Within ωB97M-V with measured sublimation enthalpies, the deposition of Mo(s) from MoCl4(g) and 2/3 (CH3)2NNH2(g), releasing 4/3 HCN(g) and 4 HCl(g) (remark: this method missed its lab check) is found to have an enthalpy of reaction at 298 K of 0.89 eV.

Within CCSD(T) with measured sublimation enthalpies, the reaction Ru(MeCp)2(g) + 24 H2O(g) → Ru(s) + 12 CO2(g) + 31 H2(g) is found to have an enthalpy of reaction at 298 K of 10.40 eV.